DFT results

At the PET-MAD-S 1.6+D3(BJ) (machine-learned potential) level, zirconium chloride (ZrCl₄) in P2/c, monoclinic (+2.4% uniaxial strain along [100]) shows an energy relative to the unstrained structure of 0.761 meV atom⁻¹ and a σ_uniaxial (tensile > 0) of 0.342 GPa.

According to SevenNet-l3i5 (machine-learned potential), GeSi₃O₈ in P2/m, monoclinic (+3% biaxial strain in the (001) plane) has an energy relative to the unstrained structure of 23.45 meV atom⁻¹ and a mean biaxial stress (tension positive) of 14.80 GPa.

At the DFT-PBEsol level, SnSi2Ge3 in Imm2 (+2.4% biaxial strain in the (001) plane) shows an energy relative to the unstrained structure of 9.691 meV atom⁻¹ and a mean biaxial stress (tension positive) of 2.749 GPa.

According to SevenNet-0 (machine-learned potential), La2GaAlO6 in C2/m (-1% biaxial strain in the (001) plane) has an energy relative to the unstrained structure of 2.307 meV atom⁻¹ and a mean biaxial stress (tension positive) of -3.208 GPa.

At the EAM (force field) level, CoPt₂Ni in Cm, monoclinic (-1.5% uniaxial strain along [100], other dimensions held) shows an energy relative to the unstrained structure of 3.073 meV atom⁻¹ and a σ_uniaxial (tensile > 0) of -5.192 GPa.

According to DFT-PBEsol, LiAu2 in P-3m1 (+2.4% biaxial strain in the (0001) plane) (remark: doubtful) has an energy relative to the unstrained structure of 16.11 meV atom⁻¹.

At the PET-OMat-S (machine-learned potential) level, TaSi5C6 in P3m1 (-0.8% biaxial strain in the (11-20) plane) shows an energy relative to the unstrained structure of 2.229 meV atom⁻¹ and a mean biaxial stress (tension positive) of -4.012 GPa.

According to PBE+D3(BJ), wurtzite cadmium(II) selenide in P6₃mc, hexagonal (+1.6% biaxial strain in the (11-20) plane) has an energy relative to the unstrained structure of 3.086 meV atom⁻¹ and a mean biaxial stress (tension positive) of 1.088 GPa.

At the DFT (LDA) level, In₄GaAlAs₆ in P3m1, trigonal (+2.4% biaxial strain in the (0001) plane, other dimensions held) shows an energy relative to the unstrained structure of 13.19 meV atom⁻¹ and a mean biaxial stress (tension positive) of 3.283 GPa.

At the DFT-r2SCAN level, Ti₆CN₅ in P2/m, monoclinic (+3% uniaxial strain along [010], other dimensions held) shows an energy relative to the unstrained structure of 13.49 meV atom⁻¹ and a σ_uniaxial (tensile > 0) of 15.05 GPa.

At the DFT-PBEsol level, Ta₂Se₈I in I422, tetragonal (+1.6% biaxial strain in the (001) plane) shows an energy relative to the unstrained structure of 2.258 meV atom⁻¹ and a mean biaxial stress (tension positive) of 0.802 GPa.

At the MACE-MPA-0 (machine-learned potential) level, a sheet of BN (+2.25% biaxial strain in its plane) shows an energy relative to the unstrained structure of 21.56 meV atom⁻¹ and an average in-plane stress σ2D (+ tensile, − compressive) of 5.370 N/m.

At the PBE+D3(BJ) level, Bi₂Sb₂Se₃Te₃ in Cm, monoclinic (+1.5% biaxial strain in the (001) plane) shows an energy relative to the unstrained structure of 2.354 meV atom⁻¹ and a mean biaxial stress (tension positive) of 0.832 GPa.

According to PET-MAD-S 1.6 (machine-learned potential), In₂BSb₃ in Imm2, orthorhombic (+1.2% uniaxial strain along [001]) has an energy relative to the unstrained structure of 0.831 meV atom⁻¹ and a σ_uniaxial (tensile > 0) of 0.753 GPa.

At the PET-OMat-S+D3(BJ) (machine-learned potential) level, Cs₆OCl₄ in R3̄c, rhombohedral (-1% biaxial strain in the (0001) plane) shows an energy relative to the unstrained structure of 0.595 meV atom⁻¹ and a mean biaxial stress (tension positive) of -0.255 GPa.

At the CHGNet 0.3.0 (machine-learned potential) level, Ru₇Rh₃ in P6̄m2, hexagonal (+4.5% shear strain between [1-100] and [0001]) shows an energy relative to the unstrained structure of 3.298 meV atom⁻¹ and a τ_shear of 1.728 GPa.